crystal & space group & system & method & remark & result \\
\hline
YLu3Sc4In2N10 & C2 & - & HSE06 & - & density 7.681 g/cc; mean nearest-neighbour distance 2.281 Å; lattice parameter a 5.667 Å; b-axis length 16.52 Å; unit-cell edge length c 5.695 Å; lattice angle β of the conventional cell 109.4 deg \\
rhombohedral TaNb4VN6 & #146 & neutral vacant niobium site (Va(Nb)) (site 2 of 2), 48-atom cell, from the pure elements & r2SCAN & - & defect formation enthalpy ΔHf 2.50 eV \\
cubic MoFe2Al & #225 & chromium substitutional on molybdenum (CrMo), 1 in 8 & MVS & not the ground state; doubtful & electronic density of states near the Fermi level (within about 0.4 eV) 0.945 states/eV per atom; electron spin polarization in an energy window around EF -39.32 %; net spin magnetic moment per cell 27.33 μ_B; maximum spin magnetic moment on a single atom 3.069 μ_B \\
CdZn2Se3 & - & neutral antisite zinc on the cadmium sublattice (ZnCd) in a sheet, 36-atom cell & EV93 & - & VBM depth below vacuum 5.70 eV \\
Y6Ni6Al2Ga & Immm & - & PET-OMat-S (machine-learned potential) & - & formation energy from the elements -0.56 eV atom⁻¹ \\
Cu3Au-type Pt3Sn & - & palladium substitutional on tin (PdSn), 1 in 8 & LDA & doubtful: it includes the strain energy of another functional's geometry & energy of substitution 1.97 eV \\
monoclinic MgSc6Ir5 & #12 & rhodium substitutional on iridium (RhIr) (site 1 of 3), 1 in 10 & r2SCAN & - & lattice parameter a 7.926 Å; b-axis length 13.86 Å; unit-cell edge length c 4.598 Å; doped-site bond distance d_avg, averaged over the 14 nearest neighbours 3.002 Å; relative change in volume per atom 0.110 % \\
trigonal HfZr2W3N6 & #143 & - & r2SCAN & - & atomic volume 11.7 Å3/atom \\
tetragonal zinc tantalate(100) surface & #136 & 4.7 Å film & PBEsol & - & VBM depth below vacuum 7.60 eV \\
monoclinic RbScCr2O8 & #12 & neutral native chromium interstitial (Cr(i)), 36-atom cell & GW (G0W0@r2SCAN) & - & calculated energy gap between occupied and unoccupied states 1.863 eV \\
orthorhombic aluminium vanadate(110) surface & #63 & 9.1 Å film & LAK & - & E_vac − E_CBM 6.35 eV \\
La6Pt4NiAuIn6 & P-62m & - & HSE06 & - & atomic volume 23.9 Å3/atom \\
FeIr4Zn & P4/mmm & - & PBEsol+DMFT & not the ground state & largest screened d-shell local moment in the paramagnetic phase 1.293 μ_B; instantaneous d-shell moment (maximum over sites) 2.176 μ_B; QP mass enhancement 1.628 \\
monoclinic BiAs3Se6(100) surface & #11 & 21.9 Å film & HISS & - & E_vac − E_CBM 4.72 eV \\
hexagonal PtCuZn3Sn2 & #194 & neutral vacant tin site (VSn), 42-atom cell & PBEsol & - & electronic density of states near the Fermi level (within about 0.4 eV) 0.271 states/eV per atom \\
ScCoGe & - & (10-10) film, about 11 Å thick (on the ordered crystal's own axes), with Hf for the outermost Sc & PBEsol & - & mean nearest-neighbour distance 2.511 Å; thickness d from the bottommost to the topmost atom 9.752 Å; nearest-neighbour separation between a substitutional atom and the host film 2.596 Å \\
tetragonal TiCoAgAl & #99 & - & r2SCAN & - & formation energy from the elements -0.22 eV atom⁻¹ \\
tetragonal SrAg2GaSi(100) surface & #107 & 8.9 Å film & PBEsol & - & mean nearest-neighbour distance 2.615 Å; distance between the top and bottom atomic planes of the slab 6.817 Å; separation of the closest pair of atoms 2.393 Å \\
tetragonal Pd2Cu9Au3 & #139 & - & SevenNet-l3i5 (machine-learned potential) & - & atomic volume 15.0 Å3/atom \\
SrCaS2O8 & P-3m1 & F substituting for O (1-fold site), 1 in 24 & PBEsol & - & net spin magnetic moment per cell 1 μ_B; maximum spin magnetic moment on a single atom 0.256 μ_B \\
HfTi2VSe8 & P2/m & - & r2SCAN+D3(BJ) & - & lattice parameter a 6.053 Å; b-axis length 7.141 Å; unit-cell edge length c 6.179 Å; density 5.949 g/cc; mean nearest-neighbour distance 2.547 Å; lattice angle β of the conventional cell 90.22 deg \\
triclinic BaAs & #2 & - & r2SCAN & doubtful & calculated band gap 0.20 eV \\
ZrTa5Ru6 & P2/m & (001) surface, 20.4 Å film & rMS-RPBEl & - & calculated band gap 0.00 eV \\
tetragonal KLiS(100) surface & #129 & 4.3 Å film & r2SCAN & - & VBM depth below vacuum 3.20 eV \\